First-principles data

ZrMnCoGe (F-43m) was studied in HSE06, where its theoretical electronic band gap equals 1.21 eV.
Within PBEsol+SOC, tetragonal MnFe₂ZnN (P4/mmm, no. 123) is found to have a theoretical electronic band gap of 0.00 eV.
Within LDA, rhombohedral Ga₂B₅N₆P (R3m, no. 160) is found to have a theoretical electronic band gap of 0.00 eV.
monoclinic In₂TaNbO₈ (P2, no. 3) ((010)-plane biaxial strain: +0.75%) was studied in HSE06, where its theoretical electronic band gap equals 4.93 eV.
Within HSE06, rhombohedral Ga₃Al₄P₆As (R3m, no. 160) (in the unit cell of Ga₃Al₄P₆Sb) is found to have a theoretical electronic band gap of 1.90 eV.
Within PBEsol, tetragonal In₃GaN₄ (I-42m, no. 121) ((001)-plane biaxial strain: +3%) is found to have a theoretical electronic band gap of 0.00 eV.
Within TASK, stannite Cu₂CdSiTe₄ (I-42m, no. 121) ((001)-plane biaxial strain: +0.5%) is found to have a theoretical electronic band gap of 1.15 eV.
Within DD-r²SCANH, ZnAlBO4 (I-4) (at 12 GPa) is found to have a theoretical electronic band gap of 8.58 eV.